RuZrBa3O7 (I4mm) by DFT (r2SCAN) (remark: the magnetic order is undecided) => site magnetic moment (max.) 1.22 μ_B, saturation magnetisation μ_0M_s 0.14 T, magnitude of the spin polarization at the Fermi level 89 %, E(lowest non-FM order) − E(FM) 0.0 meV per magnetic atom
CrNaBr3 (C2/c) by r2SCAN+rVV10 => site magnetic moment (max.) 3.55 μ_B, saturation magnetisation μ_0M_s 0.00 T, E(lowest non-FM order) − E(FM) -7 meV per magnetic atom
Ru4Cu3O12 (Im-3) by DFT (r2SCAN) => site magnetic moment (max.) 1.13 μ_B, saturation magnetisation μ_0M_s 0.41 T, magnitude of the spin polarization at the Fermi level 97 %, E(lowest non-FM order) − E(FM) 28 meV per magnetic atom
Cs2LiMoCl6 (P-3m1) by r2SCAN+U+rVV10 => site magnetic moment (max.) 2.13 μ_B, saturation magnetisation μ_0M_s 0.00 T, E(lowest non-FM order) − E(FM) -2.5 meV per magnetic atom